## monoclinic Ga2O3, O–H defect pair (O(i)–H(i)), spin-polarized, total moment 1 μB at charge state 0 and 0 μB at charge state -1, not the lowest-energy structure but a metastable one at charge state 0
DD-r2SCAN results
remark: one charge is never the lowest (negative U)
total mass-weighted distortion ΔQ (0/-1): 5.09 amu^½ Å
largest shift in atomic position between the relaxed 0 and -1 charge states: 0.54 Å

## amorphous indium zinc oxide with an atomic In:Zn ratio of 5:1, In atom (neighbours O at 2.11, 2.12, 2.13, 2.24, 2.26 and 2.34 Å; nearest metal Zn at 2.94 Å; 2.69 Å from the defect) at interstitial H (charge +1; as a hydroxyl; nearest metals Zn at 2.5 Å, Zn at 2.5 Å, In at 2.7 Å, In at 2.7 Å and In at 2.8 Å)
DFT-r2SCAN results
remark: not checked against measurements; a learned potential made the glass; without the cell's charged background, about 0.2 eV higher per unit of positive charge; with the core hole its sign may differ
initial-state ΔBE(In 1s) vs. the In mean in the defect-free film: -0.18 eV
ΔEB(In 1s, initial state) with respect to the same site in the defect-free cell: -0.20 eV

## the aqueous conversion of [TiO(C2H3NO2)(OH)2]²⁻ (distorted square pyramidal, singlet, ligand bound by 1 O on N and 1 carbonyl O) to [TiO(C2H4NO2)(OH)3]²⁻ (octahedral, singlet, ligand bound by 1 O on N and 1 carbonyl O, protonated at amide N), balanced by liquid water; ligand, in any protonation state: acetohydroxamate
r2SCAN-D4/SMD//B3LYP-D4 with no outer waters results
remark: not checked against measurements
ΔG⦵ at 25 °C: 24.3 kJ mol⁻¹

## atomic I adsorbate on the Si termination of CoSi2(111) after preadsorption of PF3 to a surface density of 1.8 per nm², slab area 1.12 × 10⁻¹⁴ cm² per cell
rev-vdW-DF2 results
Bader charge on the adsorbate (net): -0.24 e
ΔΦ_ads: -0.18 eV
maximum harmonic vibrational wavenumber of the adsorbate: 115 cm^-1